Computed values

Formula & Symmetry & Case & Method & Remark & Result \\
\hline
Hf$_2$TaS$_5$Te & P3m1, no. 156 & Ti$_\text{Hf}$ center (6-fold site), 1 in 8 & SCAN+rVV10 & doubtful & density of electronic states g(E) within roughly 0.4 eV on either side of the Fermi level 0.360 states/eV per atom \\
wolframite-type zinc tungstate & - & Ni$_\text{Zn}$ center, 1 in 4 & vdW-DF-C09 & - & total spin magnetic moment of the cell 2 μB; max. atomic spin moment m$_s$ 1.552 μB \\
gadolinium oxide (GdO$_2$) & C2/m, no. 12 & - & HSE06 hybrid DFT & doubtful: it includes the strain energy of another functional's geometry & ΔH$_f$ -2.95 eV atom⁻¹ \\
cadmium mercury zinc sulfide (Cd$_2$HgZn$_5$S$_8$) & P1, no. 1 & V$_\text{Zn}^{0}$ center (site 1 of 5), 32-atom cell, from the pure elements & r2SCAN meta-GGA & - & energy of formation 4.48 eV \\
Mo$_4$CoGaSe$_2$S$_6$ & R3m, no. 160 & - & r2SCAN meta-GGA & - & ΔH$_f$ -0.76 eV atom⁻¹ \\
CrB-type ScSi & Cmcm & Be substituting for Si, 1 in 14 & DFT (PBEsol) & - & ΔE$_{sub}$ 1.40 eV \\
Hf$_4$C$_3$N & - & (110) surface slab, about 11 Å thick ({100} on the underlying cubic axes), with Ge for the outermost C & DFT (PBEsol) & - & work function 4.40 eV \\
Ba$_2$Zn$_4$AlSn$_3$ intermetallic & C222, no. 21 & - & DFT (PBEsol) & - & density of electronic states g(E) within roughly 0.4 eV on either side of the Fermi level 0.290 states/eV per atom \\